According to PET-OMAD-S (machine-learned potential), a sheet of In2TeS (remark: doubtful: the cell and its end members may not have kept one structure) has an E$_{mix}$ (reference: InTe and InS sheets of the same type) of 8.894 meV/atom. At the r2SCAN+D3(BJ) level, a freestanding sheet of In$_{4}$Te$_{3}$S (remark: doubtful: it includes the strain energy of another functional's geometry) shows an E$_{mix}$ (reference: InTe and InS sheets of the same type) of 22.00 meV/atom.